Simulation summary

We ran BEEF-vdW on In4BiSb3S8 (R-3m) (remark: doubtful: it includes the strain energy of another functional's geometry) and found that its formation energy referenced to the R-3m phases of InBiS2 and InSbS2 is -0.561 meV/atom. When In4Bi3SbS8 (R-3m) is calculated with AM05 (remark: doubtful: it includes the strain energy of another functional's geometry), the formation energy referenced to the R-3m phases of InBiS2 and InSbS2 is -0.789 meV/atom.